Computed values

trigonal As1 Nb1 P1 Ta1(11-20) surface (space group P3m1), 5.1 Å film | DFT-PBE | average nearest-neighbor distance: 2.539 angstrom | geometric slab thickness excluding atomic radii: 4.124 angstrom | separation of the closest pair of atoms: 2.489 angstrom
hexagonal Ga2 Se1 Te1 (space group P-6m2), neutral Se vacancy defect, 32-atom cell, from the pure elements | vdW-DF-C09 (remark: doubtful: it includes the strain energy of another functional's geometry) | E_f: 3.03 eV
cubic molybdenum(VI) oxide (MoO3) (space group Pm-3m), neutral O vacancy defect, 32-atom cell | DFT-r2SCAN | N(E) within ~0.4 eV of EF: 0.153 states/eV per atom
FeCoNi (space group I4mm), Zn substituting for Fe, 1 in 9 | PET-OMat-S (machine-learned potential) | substitution energy: -0.09 eV